First-principles data

- B2 TiZn, (110) surface, 8.8 Å thick film: rSCAN (remark: doubtful: it includes the strain energy of another functional's geometry) surface energy γ 2.03 J/m2
- ordered Ga0.6Al0.4As0.2Sb0.8 (space group Imm2): DFT (r2SCAN) (remark: doubtful) electron effective mass 0.07 mₑ